Calculated properties

(101)-oriented alpha-cristobalite SiO2 with a silanol number of 4.9 OH/nm2 (all single silanols), reaction In-O-H* + ZnEt2 → In-O-ZnEt* + C2H6 (next cycle's ligand exchange; following O-H* + InMe3 → O-InMe2* + CH4 and then O-InMe2* + H2O → O-InMe(OH)* + CH4 and then O-InMe(OH)* + H2O → O-In(OH)2* + CH4; the grafted In is bonded to one O and one OH of the surface), 1.63 nm² supercell by transition-state theory on r2SCAN+rVV10 (remark: this method missed its lab check on barriers; the starting surface has a lower form) -> log10 of the rate constant (s⁻¹) for reaction from the adsorbed state at 300 °C 6.5, log10 of the rate constant (s⁻¹) for reaction from the adsorbed state at 400 °C 7.3
otherwise clean Ge(001)-2×1, reaction SnH2* → Sn* + H2(g) (elimination from an adsorbed fragment; the group's H leaves with one of its own H atoms) bridging the two atoms of one dimer (Ge and Ge), 2.56 nm² cell by transition-state theory on r2SCAN+rVV10 (remark: not checked against measurements; the surface rearranged as it relaxed) -> log₁₀ of the first-order rate constant for crossing the barrier from the start of the path, in s⁻¹, at 300 °C 6.0, log₁₀ of the first-order rate constant for crossing the barrier from the start of the path, in s⁻¹, at 400 °C 7.0, log₁₀ of the first-order rate constant for crossing the barrier from the start of the path, in s⁻¹, at 500 °C 7.8